When tellurium volume diffusion in crystalline fcc silver is calculated with DFT (PBEsol) (remark: the same calculation in r2SCAN missed its lab check), the energy of substitutional Te relative to the lowest-energy Te configuration there is 0.00 eV and the relative stability of the Te_Ag–V_Ag pair (energy above the most stable Te state there) is 0.69 eV.